Computed values

* HfMoSi (P$\bar{6}$2m): r²SCAN share of sunlight that a flat surface absorbs 49 %, plasmonic quality −ε1/ε2 at 633 nm 0.00, reflectance at 633 nm 48 %